Calculated properties

1. gaseous MgCp(OSiMe3), name: (cyclopentadienyl)(trimethylsiloxo)magnesium: ωB97M-V without VV10//ωB97X-D3(BJ) (remark: not checked against measurements) mean static electronic polarizability 20.3 Å³
2. gaseous TaCl3(OiPr)2, name: trichlorodiisopropoxotantalum: ωB97M-V without VV10//ωB97X-D3(BJ) (remark: not checked against measurements) mean static electronic polarizability 25.5 Å³
3. gaseous As(iPr)3, name: triisopropylarsine: ωB97M-V without VV10//ωB97X-D3(BJ) (remark: not checked against measurements) mean static electronic polarizability 21.8 Å³
4. gaseous SbCl2(OiPr), name: dichloro(isopropoxo)antimony: ωB97M-V without VV10//ωB97X-D3(BJ) (remark: not checked against measurements) mean static electronic polarizability 16.2 Å³
5. gaseous PtCl2(cod), name: dichloro(1,5-cyclooctadiene)platinum: ωB97M-V without VV10//ωB97X-D3(BJ) (remark: not checked against measurements) mean static electronic polarizability 22.8 Å³
6. gaseous YH(NEtMe)2, name: bis(ethylmethylamido)hydridoyttrium: ωB97M-V without VV10//ωB97X-D3(BJ) (remark: not checked against measurements) mean static electronic polarizability 21.3 Å³
7. gaseous Pt(CO)2(py), name: dicarbonyl(pyridine)platinum: ωB97M-V without VV10//ωB97X-D3(BJ) (remark: not checked against measurements) mean static electronic polarizability 20.1 Å³
8. gaseous Mg(EtCp)F, name: (ethylcyclopentadienyl)fluoromagnesium: ωB97M-V without VV10//ωB97X-D3(BJ) (remark: not checked against measurements) mean static electronic polarizability 14.2 Å³